{"compound": "polar orthorhombic (Pca2_1) HfO2, La on 3.12% of cation sites, Sc on 3.12% of cation sites, compensating O vacancies on 1.56% of O sites", "system": "fully relaxed Hf30LaScO63 supercell, one special quasi-random structure", "method": "r2SCAN meta-GGA", "remark": "not checked against measurements", "VRH bulk modulus [GPa]": 209, "shear modulus (Voigt–Reuss–Hill average) [GPa]": 109}
{"compound": "polar orthorhombic (Pca21) HfO2 with Be on 3.12% of the cation sites and compensating vacancies on 1.56% of the O sites", "system": "fully relaxed Hf31BeO63 supercell, one special quasi-random structure", "method": "r2SCAN meta-GGA", "remark": "not checked against measurements", "VRH bulk modulus [GPa]": 204, "shear modulus (Voigt–Reuss–Hill average) [GPa]": 108}
{"compound": "Pca2₁ ZrO2 with 25% Ce on the cation sites", "system": "fully relaxed Zr24Ce8O64 supercell, one special quasi-random structure", "method": "r2SCAN+rVV10", "remark": "not checked against measurements; the polar phase is strongly distorted", "VRH bulk modulus [GPa]": 209, "shear modulus (Voigt–Reuss–Hill average) [GPa]": 87}
{"compound": "cation-codoped polar orthorhombic HfO2 containing Ba (3.12% of cation sites) and Nb (6.25% of cation sites)", "system": "fully relaxed Hf29Nb2BaO64 supercell, one special quasi-random structure", "method": "r2SCAN+rVV10", "remark": "not checked against measurements", "VRH bulk modulus [GPa]": 211, "shear modulus (Voigt–Reuss–Hill average) [GPa]": 111}
{"compound": "polar orthorhombic (Pca21) ZrO2 with Ba on 9.38% of the cation sites and compensating vacancies on 4.69% of the O sites", "system": "fully relaxed Zr29Ba3O61 supercell, one special quasi-random structure", "method": "HSE06 hybrid DFT", "remark": "not checked against measurements; the polar phase is strongly distorted", "VRH bulk modulus [GPa]": 160, "shear modulus (Voigt–Reuss–Hill average) [GPa]": 69}
{"compound": "polar orthorhombic (Pca21) ZrO2 with Y on 6.25% of the cation sites, Ge on 3.12% of the cation sites and compensating vacancies on 1.56% of the O sites", "system": "stress-free, one quasi-random Zr29Y2GeO63 cell", "method": "r2SCAN meta-GGA", "remark": "not checked against measurements", "VRH bulk modulus [GPa]": 195, "shear modulus (Voigt–Reuss–Hill average) [GPa]": 89}
{"compound": "polar orthorhombic (Pca21) HfO2 with Pb on 9.38% of the cation sites and compensating vacancies on 4.69% of the O sites", "system": "stress-free, one quasi-random Hf29Pb3O61 cell", "method": "DFT (PBEsol)", "remark": "not checked against measurements", "VRH bulk modulus [GPa]": 159, "shear modulus (Voigt–Reuss–Hill average) [GPa]": 87}
{"compound": "cation-codoped polar orthorhombic HfO2 containing La (6.25% of cation sites) and Mo (3.12% of cation sites)", "system": "fully relaxed Hf29La2MoO64 supercell, one special quasi-random structure", "method": "DFT-LDA", "remark": "not checked against measurements", "VRH bulk modulus [GPa]": 220, "shear modulus (Voigt–Reuss–Hill average) [GPa]": 108}
{"compound": "monoclinic P21/c Hf0.5Zr0.5O2 doped with 18.8% Si on the cation sites", "system": "fully relaxed Hf13Zr13Si6O64 supercell, one special quasi-random structure", "method": "r2SCAN+rVV10", "remark": "not checked against measurements; the monoclinic phase is strongly distorted", "VRH bulk modulus [GPa]": 185, "shear modulus (Voigt–Reuss–Hill average) [GPa]": 75}
{"compound": "tetragonal (P42/nmc) phase of Hf0.5Zr0.5O2 doped with Fe on 12.5% of cation sites, with 3.12% of the O sites vacant for charge compensation", "system": "fully relaxed Hf14Zr14Fe4O62 supercell, one special quasi-random structure", "method": "r2SCAN+rVV10", "remark": "not checked against measurements; the tetragonal cell is distorted, and is tetragonal only on average", "VRH bulk modulus [GPa]": 217, "shear modulus (Voigt–Reuss–Hill average) [GPa]": 85}
{"compound": "monoclinic P21/c HfO2 doped with 3.12% Sn on the cation sites", "system": "fully relaxed Hf31SnO64 supercell, one special quasi-random structure", "method": "r2SCAN+rVV10", "remark": "not checked against measurements", "VRH bulk modulus [GPa]": 190, "shear modulus (Voigt–Reuss–Hill average) [GPa]": 102}
{"compound": "polar orthorhombic (Pca21) HfO2 with Sn on 25% of the cation sites", "system": "stress-free, one quasi-random Hf24Sn8O64 cell", "method": "r2SCAN+rVV10", "remark": "not checked against measurements", "VRH bulk modulus [GPa]": 125, "shear modulus (Voigt–Reuss–Hill average) [GPa]": 99}
{"compound": "P21/c monoclinic phase of ZrO2 with Si dopants on 6.25% of cation sites and Ce co-dopants on 6.25%", "system": "fully relaxed Zr28Si2Ce2O64 supercell, one special quasi-random structure", "method": "r2SCAN+rVV10", "remark": "not checked against measurements; the monoclinic phase is strongly distorted", "VRH bulk modulus [GPa]": 165, "shear modulus (Voigt–Reuss–Hill average) [GPa]": 78}
{"compound": "orthorhombic Pca2_1 HfO2:Zr with Zr on 50% of cation sites and the dopants put into adjacent cation planes in turn, the planes normal to the polar phase's c axis", "system": "σ = 0, Hf16Zr16O64 supercell", "method": "r2SCAN meta-GGA", "remark": "not checked against measurements", "VRH bulk modulus [GPa]": 214, "shear modulus (Voigt–Reuss–Hill average) [GPa]": 113}
{"compound": "ZrO2 with the monoclinic P21/c structure, Nd acceptors on 18.8% of the cation sublattice, O-site vacancies (4.69%) providing charge compensation", "system": "fully relaxed Zr26Nd6O61 supercell, one special quasi-random structure", "method": "r2SCAN+rVV10", "remark": "not checked against measurements", "VRH bulk modulus [GPa]": 152, "shear modulus (Voigt–Reuss–Hill average) [GPa]": 73}
{"compound": "cation-codoped polar orthorhombic HfO2 containing In (3.12% of cation sites) and Ta (3.12% of cation sites)", "system": "fully relaxed Hf30InTaO64 supercell, one special quasi-random structure", "method": "r2SCAN meta-GGA", "remark": "not checked against measurements", "VRH bulk modulus [GPa]": 217, "shear modulus (Voigt–Reuss–Hill average) [GPa]": 116}
{"compound": "polar orthorhombic (Pca21) ZrO2 with Ba on 3.12% of the cation sites and Nb on 6.25% of the cation sites", "system": "stress-free, one quasi-random Zr29Nb2BaO64 cell", "method": "DFT-LDA", "remark": "not checked against measurements", "VRH bulk modulus [GPa]": 207, "shear modulus (Voigt–Reuss–Hill average) [GPa]": 102}
{"compound": "charge-compensated Ta-doped monoclinic HfO2 (P21/c) with Ta on 12.5% of the metal sites and metal vacancies on 3.12% of the metal sites", "system": "fully relaxed Hf27Ta4O64 supercell, one special quasi-random structure", "method": "r2SCAN+rVV10", "remark": "not checked against measurements", "VRH bulk modulus [GPa]": 181, "shear modulus (Voigt–Reuss–Hill average) [GPa]": 99}
{"compound": "polar orthorhombic (Pca21) ZrO2 with Al on 12.5% of the cation sites and F on 6.25% of the anion sites", "system": "stress-free, one quasi-random Zr28Al4O60F4 cell", "method": "r2SCAN meta-GGA", "remark": "not checked against measurements; the polar phase is strongly distorted; a more distorted form of the stress-free polar phase is lower; uncertain, as one strain is very soft", "VRH bulk modulus [GPa]": 161, "shear modulus (Voigt–Reuss–Hill average) [GPa]": 57}
{"compound": "polar orthorhombic (Pca21) HfO2 with Nd on 6.25% of the cation sites and compensating vacancies on 1.56% of the O sites", "system": "fully relaxed Hf30Nd2O63 supercell, one special quasi-random structure", "method": "DFT (PBEsol)", "remark": "not checked against measurements", "VRH bulk modulus [GPa]": 206, "shear modulus (Voigt–Reuss–Hill average) [GPa]": 102}
{"compound": "polar orthorhombic (Pca21) Hf0.5Zr0.5O2 with Tm on 18.8% of the cation sites and compensating vacancies on 4.69% of the O sites", "system": "fully relaxed Hf13Zr13Tm6O61 supercell, one special quasi-random structure", "method": "r2SCAN meta-GGA", "remark": "not checked against measurements; the polar phase is strongly distorted", "VRH bulk modulus [GPa]": 207, "shear modulus (Voigt–Reuss–Hill average) [GPa]": 88}
{"compound": "t-phase Hf0.5Zr0.5O2 (space group P42/nmc) with 12.5 cation% Sn", "system": "fully relaxed Hf14Zr14Sn4O64 supercell, one special quasi-random structure", "method": "r2SCAN+rVV10", "remark": "not checked against measurements", "VRH bulk modulus [GPa]": 176, "shear modulus (Voigt–Reuss–Hill average) [GPa]": 58}
{"compound": "polar orthorhombic (Pca21) Hf0.5Zr0.5O2 with S on 6.25% of the anion sites", "system": "fully relaxed Hf16Zr16O60S4 supercell, one special quasi-random structure", "method": "r2SCAN+rVV10", "remark": "not checked against measurements", "VRH bulk modulus [GPa]": 205, "shear modulus (Voigt–Reuss–Hill average) [GPa]": 92}
{"compound": "polar orthorhombic (Pca2_1) Hf0.5Zr0.5O2, Y on 6.25% of cation sites, Sc on 6.25% of cation sites, compensating O vacancies on 3.12% of O sites", "system": "fully relaxed Hf14Zr14Y2Sc2O62 supercell, one special quasi-random structure", "method": "r2SCAN+rVV10", "remark": "not checked against measurements; the polar phase is strongly distorted", "VRH bulk modulus [GPa]": 199, "shear modulus (Voigt–Reuss–Hill average) [GPa]": 81}
{"compound": "polar orthorhombic (Pca21) Hf0.5Zr0.5O2 with Al on 6.25% of the cation sites and compensating vacancies on 1.56% of the O sites", "system": "fully relaxed Hf15Zr15Al2O63 supercell, one special quasi-random structure", "method": "DFT (PBEsol)", "remark": "not checked against measurements", "VRH bulk modulus [GPa]": 192, "shear modulus (Voigt–Reuss–Hill average) [GPa]": 84}
{"compound": "monoclinic P21/c Hf0.5Zr0.5O2 doped with 18.8% Ti on the cation sites", "system": "fully relaxed Hf13Zr13Ti6O64 supercell, one special quasi-random structure", "method": "r2SCAN+rVV10", "remark": "not checked against measurements", "VRH bulk modulus [GPa]": 170, "shear modulus (Voigt–Reuss–Hill average) [GPa]": 90}
{"compound": "cation-codoped polar orthorhombic Hf0.5Zr0.5O2 containing Al (12.5% of cation sites) and Ta (12.5% of cation sites)", "system": "fully relaxed Hf12Zr12Al4Ta4O64 supercell, one special quasi-random structure", "method": "DFT-LDA", "remark": "not checked against measurements; uncertain, as one strain is very soft", "VRH bulk modulus [GPa]": 193, "shear modulus (Voigt–Reuss–Hill average) [GPa]": 95}
{"compound": "Pca2₁ Hf0.5Zr0.5O2 with 12.5% Ti on the cation sites", "system": "fully relaxed Hf14Zr14Ti4O64 supercell, one special quasi-random structure", "method": "r2SCAN meta-GGA", "remark": "not checked against measurements; uncertain, as one strain is very soft", "VRH bulk modulus [GPa]": 155, "shear modulus (Voigt–Reuss–Hill average) [GPa]": 98}
{"compound": "tetragonal (P42/nmc) HfO2 with N on 3.12% of the anion sites and F on 3.12% of the anion sites", "system": "σ = 0, Hf32O60N2F2 supercell", "method": "r2SCAN+rVV10", "remark": "not checked against measurements; the tetragonal cell is distorted, and is tetragonal only on average", "VRH bulk modulus [GPa]": 205, "shear modulus (Voigt–Reuss–Hill average) [GPa]": 81}
{"compound": "polar orthorhombic (Pca21) Hf0.5Zr0.5O2 with Dy on 18.8% of the cation sites and compensating vacancies on 4.69% of the O sites", "system": "fully relaxed Hf13Zr13Dy6O61 supercell, one special quasi-random structure", "method": "r2SCAN+rVV10", "remark": "not checked against measurements; the polar phase is strongly distorted; a more distorted form of the stress-free polar phase is lower; uncertain, as one strain is very soft", "VRH bulk modulus [GPa]": 192, "shear modulus (Voigt–Reuss–Hill average) [GPa]": 77}
{"compound": "Y-doped ferroelectric orthorhombic HfO2 (Pca2_1) with 12.5% of the cations substituted, the dopants clustered on neighboring sites and charge-compensating vacancies on 3.12% of the O sites", "system": "σ = 0, Hf28Y4O62 supercell", "method": "r2SCAN meta-GGA", "remark": "not checked against measurements", "VRH bulk modulus [GPa]": 202, "shear modulus (Voigt–Reuss–Hill average) [GPa]": 91}
{"compound": "polar orthorhombic (Pca21) HfO2 with Mn on 3.12% of the cation sites and compensating vacancies on 1.56% of the O sites", "system": "fully relaxed Hf31MnO63 supercell, one special quasi-random structure", "method": "DFT-LDA", "remark": "not checked against measurements", "VRH bulk modulus [GPa]": 230, "shear modulus (Voigt–Reuss–Hill average) [GPa]": 112}